First-principles data

| crystal | symmetry | functional | remark | energy of formation [eV/atom] |
|---|---|---|---|---|
| W2Re2TeSSe6 | Pm | r2SCAN+rVV10 | - | -0.36 |
| ordered TaWSe3Te0.5S0.5 | #8 | LDA | doubtful: it includes the strain energy of another functional's geometry | -0.68 |
| GaAlB2N4 | Amm2 | HSE06 | - | -0.85 |
| barium lead titanium oxide BaPbTi2O6 | #25 | r2SCAN | - | -2.98 |
| As3AuO8 | #12 | PBEsol | - | -0.93 |
| BaRhO2 | Cmcm | PBEsol | - | -1.75 |
| C2NVZr2 | #139 | HSE06 | - | -1.03 |
| intermetallic TaW2Mo5 | #139 | rMS-RPBEl | - | -0.07 |